When the gas-phase ligand exchange Ni(dmap)2 + SiH(CH3)3 → NiH(dmap) + Si(CH3)3(OCH(CH2N(CH3)2)(CH3)) (dmap: 1-dimethylamino-2-propoxide) is calculated with ωB97X-D3(BJ), the length of the reacting Ni–O bond in the first reactant is 1.84 Å, the Mayer bond order in reactant 1 of the Ni–O bond involved in the reaction is 1.19, the Hirshfeld charge of Ni in the first reactant is 0.17 e, the Si–H interatomic distance for the bond undergoing reaction in the second reactant is 1.49 Å, the Mayer bond index for the Si-H bond that reacts in the second reactant is 0.94 and the Hirshfeld atomic charge q(Si) in the second reactant is 0.36 e.